Simulation summary

According to HSE06, S-site N (site 3 of 4) in Ca2GeS4 in P21 (1 in 16) has a substitution energy of 3.19 eV.
According to r2SCAN+rVV10, Zn substituting for In in Ni2AuIn2 in P4/mbm (1 in 12) has a substitution energy of 0.36 eV.
At the HSE06 level, Bi-site Ag (next to 1 Bi and 3 Pd) in PtPd3Bi8 in R-3 (1 in 16) shows a substitution energy of 0.96 eV.
At the r²SCAN level, Pd-site Pt in Hf2PdSb3 in P-4m2 (1 in 4) shows a substitution energy of -0.25 eV.
At the PBEsol level, Li substituting for Ag (site 3 of 3) in Ag5Cu2 in I4/mmm (1 in 25) shows a substitution energy of -0.55 eV.
According to vdW-DF2, Ti-site Nb in TiCo2Ga in Fm-3m (1 in 8) (remark: doubtful: it includes the strain energy of another functional's geometry) has a substitution energy of 0.80 eV.
According to MACE-MPA-0 (machine-learned potential), S-site Sb in ordered PtS0.5Se0.5 in P-4m2 (1 in 8) has a substitution energy of 0.84 eV.
According to r²SCAN, Nb-site W in niobium disilicide in P3112 (1 in 9) has a substitution energy of 0.86 eV.